First-principles data

When gaseous MoCl3I (name: trichloroiodomolybdenum) is calculated with PBE0-D3(BJ)//ωB97X-D3(BJ) (remark: not checked against measurements; probably a little low, as the bonds to iodine come out too short), the vertical electron affinity is 2.06 eV and the anion vertical detachment energy is 3.39 eV.
When gaseous SnMeI2 (name: diiodo(methyl)tin) is calculated with B2GP-PLYP-D3(BJ)//ωB97X-D3(BJ) (remark: not checked against measurements; probably a little low, as the bonds to iodine come out too short), the vertical electron affinity is 2.43 eV and the anion vertical detachment energy is 3.48 eV.
We ran PBE0-D3(BJ)//ωB97X-D3(BJ) on gaseous O3 (name: ozone) (remark: not checked against measurements) and found that its vertical electron affinity is 2.13 eV and its anion vertical detachment energy is 2.49 eV.
When gaseous ZrI4 (name: zirconium tetraiodide) is calculated with B2GP-PLYP-D3(BJ)//ωB97X-D3(BJ) (remark: not checked against measurements; probably a little low, as the bonds to iodine come out too short), the vertical electron affinity is 1.47 eV and the anion vertical detachment energy is 1.95 eV.
We ran CCSD(T)//ωB97X-D3(BJ) on gaseous Ni(CO)3 (name: tricarbonylnickel) (remark: not checked against measurements) and found that its vertical electron affinity is 0.83 eV, its adiabatic electron affinity is 1.07 eV and its anion vertical detachment energy is 1.10 eV.
We ran ωB97M-V//ωB97X-D3(BJ) on gaseous ReO3Cl (name: chlorotrioxorhenium) (remark: not checked against measurements; unsure, as CCSD(T) disagrees) and found that its vertical electron affinity is 1.68 eV and its anion vertical detachment energy is 2.77 eV.
When gaseous SiOCl2 (name: dichlorooxosilicon) is calculated with B2GP-PLYP-D3(BJ)//ωB97X-D3(BJ) (remark: not checked against measurements), the vertical electron affinity is 0.34 eV, the adiabatic electron affinity is 1.79 eV and the anion vertical detachment energy is 3.04 eV.
We ran ωB97M-V//ωB97X-D3(BJ) on gaseous Cu(hfac)(vtms) (name: (hexafluoroacetylacetonato)(vinyltrimethylsilane)copper) (remark: not checked against measurements) and found that its vertical electron affinity is 0.80 eV, its adiabatic electron affinity is 1.36 eV and its anion vertical detachment energy is 1.77 eV.
We ran PBE0-D3(BJ)//ωB97X-D3(BJ) on gaseous Mo(NtBu)(NMe2) (name: (tert-butylimido)(dimethylamido)molybdenum) (remark: not checked against measurements) and found that its vertical electron affinity is 0.48 eV, its adiabatic electron affinity is 0.57 eV and its anion vertical detachment energy is 0.56 eV.
We ran r2SCAN-D4//ωB97X-D3(BJ) on gaseous Ir(PF3) (name: (trifluorophosphine)iridium) (remark: not checked against measurements; includes a large, rough spin-orbit shift) and found that its vertical electron affinity is 1.03 eV.
When gaseous BI (name: boron monoiodide) is calculated with PBE0-D3(BJ)//ωB97X-D3(BJ) (remark: not checked against measurements), the vertical electron affinity is 0.53 eV, the adiabatic electron affinity is 0.74 eV and the anion vertical detachment energy is 0.97 eV.
We ran r2SCAN-D4//ωB97X-D3(BJ) on gaseous Ru(NMe2) (name: (dimethylamido)ruthenium) (remark: not checked against measurements) and found that its vertical electron affinity is 0.67 eV, its adiabatic electron affinity is 0.71 eV and its anion vertical detachment energy is 0.71 eV.
We ran ωB97M-V//ωB97X-D3(BJ) on gaseous CoF(CO) (name: carbonylfluorocobalt) (remark: not checked against measurements; the double hybrid and the other functionals disagree; spin-contaminated) and found that its vertical electron affinity is 1.20 eV and its anion vertical detachment energy is 1.69 eV.
We ran B2GP-PLYP-D3(BJ)//ωB97X-D3(BJ) on gaseous IrOBr3 (name: tribromooxoiridium) (remark: not checked against measurements) and found that its vertical electron affinity is 2.65 eV.
We ran B2GP-PLYP-D3(BJ)//ωB97X-D3(BJ) on gaseous MoCp(NH2) (name: amido(cyclopentadienyl)molybdenum) (remark: not checked against measurements; spin-contaminated; an electronic state is unsure) and found that its vertical electron affinity is 0.01 eV, its adiabatic electron affinity is 0.12 eV and its anion vertical detachment energy is 0.12 eV.
We ran ωB97M-V//ωB97X-D3(BJ) on gaseous Si3Cl8 (name: octachlorotrisilane) (remark: not checked against measurements) and found that its vertical electron affinity is 0.39 eV and its anion vertical detachment energy is 2.70 eV.
When gaseous SiOI2 (name: diiodooxosilicon) is calculated with r2SCAN-D4//ωB97X-D3(BJ) (remark: not checked against measurements), the vertical electron affinity is 0.93 eV, the adiabatic electron affinity is 2.31 eV and the anion vertical detachment energy is 3.12 eV.
We ran PBE0-D3(BJ)//ωB97X-D3(BJ) on gaseous InFI (name: fluoroiodoindium) (remark: not checked against measurements; probably a little low, as the bonds to iodine come out too short) and found that its vertical electron affinity is 2.57 eV and its anion vertical detachment energy is 3.36 eV.
When gaseous TiI (name: titanium monoiodide) is calculated with PBE0-D3(BJ)//ωB97X-D3(BJ) (remark: not checked against measurements; probably a little low, as the bonds to iodine come out too short), the vertical electron affinity is 1.02 eV and the anion vertical detachment energy is 1.16 eV.
When gaseous TaO (name: tantalum monoxide) is calculated with B2GP-PLYP-D3(BJ)//ωB97X-D3(BJ) (remark: not checked against measurements; includes a large, rough spin-orbit shift; spin-contaminated), the vertical electron affinity is 0.60 eV, the adiabatic electron affinity is 0.66 eV and the anion vertical detachment energy is 0.70 eV.
We ran r2SCAN-D4//ωB97X-D3(BJ) on gaseous HfH (name: hafnium monohydride) (remark: not checked against measurements) and found that its vertical electron affinity is 0.54 eV, its adiabatic electron affinity is 0.51 eV and its anion vertical detachment energy is 0.64 eV.
When gaseous HfOI2 (name: diiodooxohafnium) is calculated with r2SCAN-D4//ωB97X-D3(BJ) (remark: not checked against measurements; probably a little low, as the bonds to iodine come out too short), the vertical electron affinity is 2.26 eV and the anion vertical detachment energy is 2.46 eV.
When gaseous InI3 (name: indium triiodide) is calculated with B2GP-PLYP-D3(BJ)//ωB97X-D3(BJ) (remark: not checked against measurements; probably a little low, as the bonds to iodine come out too short), the vertical electron affinity is 1.22 eV and the anion vertical detachment energy is 3.04 eV.
We ran r2SCAN-D4//ωB97X-D3(BJ) on gaseous SnOI (name: iodooxotin) (remark: not checked against measurements; probably a little low, as the bonds to iodine come out too short) and found that its vertical electron affinity is 2.77 eV and its anion vertical detachment energy is 3.33 eV.